Calculated properties

1. BaPb3 in Pm-3m: SevenNet-0 (machine-learned potential) volume 34 Å³/atom
2. wurtzite GaAs in P63mc, +2.4% biaxial strain in the (0001) plane: DFT (PBE) strain normal to the (0001) plane -0.701 %
3. wurtzite SiC, -2.25% uniaxial strain along [11-20]: GW (G₀W₀@PBEsol) theoretical band gap 2.9 eV; vs observed: unstrained SiC (2H, P63mc): band gap 3.2 eV
4. wurtzite GaSb, -1% biaxial strain in the (10-10) plane: PET-OMAD-S (machine-learned potential) lowest optical phonon at the zone centre (negative if imaginary) 38.87 cm⁻¹
5. ordered W0.5Mo0.5Se1.25Te0.75 in P3m1: PBE+D3(BJ) volume 21 Å³/atom
6. Fe7Co4Ni3 in Pm: EAM (force field) volume 11 Å³/atom
7. rock-salt PbTe, +2% uniaxial strain along [001]: DFT (PBE) density 7.707 g/cm³, mean distance to the nearest neighbour 3.281 Å, shortest distance from Te to its first shell of neighbours 3.281 Å, longest distance from Te to its first shell of neighbours 3.350 Å, mean transverse strain -0.108 %; vs observed: unstrained PbTe (altaite, Fm-3m): density 8.15 g/cm³ (natural mineral)
8. MgH4O2Cl2 in C2/m: DFT (PBE) static permittivity 5